First-principles data

1. c-indium sesquioxide, point defect N(i), charge +2, spin 1/2, about C1 symmetry, nucleus: In with 5 O at 2.09 to 2.23 Å and 1 N at 2.29 Å, 2.29 Å from the atom with the most spin: DD-PBE0 on HSE06 geometries (remark: the isotropic part lacks core polarization) isotropic hyperfine coupling constant a_iso for ¹¹⁵In 28.6 MHz, ¹¹⁵In anisotropic HF coupling A_aniso (A∥ = A_iso + 2A_aniso) 2.78 MHz